[rev-vdW-DF2//r²SCAN+rVV10] amorphous SiO2 surface with 4.1 OH nm⁻², etch step (*O)3Si(OH) + HF(g) + HF(g) → (*O)2SiF(OH) + *OH + HF(g) (HF breaking the Si-O back bond, with a second HF as the proton's relay), at one SiO₄ unit with initial-state Si–O distances of 1.59, 1.61, 1.64 and 1.65 Å, lateral cell area 1.45 nm² (remark: not checked against measurements; one patch of a glass that a learned potential made; one site of one small amorphous model; the surface is metastable, as it has a lower form): total co-adsorption energy of the two molecules in the initial state, negative for binding = -1.25 eV, reaction energy from the separated reactants to the separated products = -0.08 eV, minimum ΔE_rxn over the sites sampled (separated reactants → separated products) = -1.34 eV, ΔE_rxn (separated reactants → adsorbed products, before desorption) = -0.38 eV
[rev-vdW-DF2//r²SCAN+rVV10] Si(111) surface with each topmost Si atom bonded to one H atom, etch step (*Si)3Si(OH) + H2O(g) + H2O(g) → (*Si)2Si(OH)2 + *SiH + H2O(g) (H2O breaking the Si-Si back bond, with a second H2O as the proton's relay), cell area 1.15 nm² (remark: not checked against measurements): energy change on co-adsorbing the two unreacted molecules (negative means bound) = -0.86 eV, reaction energy from separated reactants to separated products = -0.01 eV, net energy change from separated reactants to separated products at the best site located = -0.10 eV, ΔE (separated reactants → adsorbed products) = -0.27 eV, E_des of the gaseous product = 0.26 eV